Ru [P63/mmc, hexagonal], adsorbed Cl* on the (0001) facet, unreconstructed, with the B step (close-packed, with a triangular microfacet), on the vicinal (01-19) surface with terraces 10.5 Å wide on average, between A and B steps in turn, one Cl per 8.1 Å of step, with Cl at the step, bonded to 1 Ru of the step's edge and 1 Ru of the terrace by DFT-PBEsol -> height above the unrelaxed step edge 0.23 Å, offset from the unrelaxed step edge towards the lower terrace 2.34 Å, shortest Cl-Ru distance 2.41 Å
Cu [Fm-3m, cubic], adsorbed O* on the (111) facet, unreconstructed vicinal (557), A-type steps, 12.4 Å terraces, one O per 7.6 Å of step, O in an hcp site at the step, bound to 2 terrace and 1 step-foot Cu atoms by DFT-PBEsol -> height above the unrelaxed step edge -0.87 Å, offset from the unrelaxed step edge towards the lower terrace 3.04 Å, shortest O-Cu distance 1.87 Å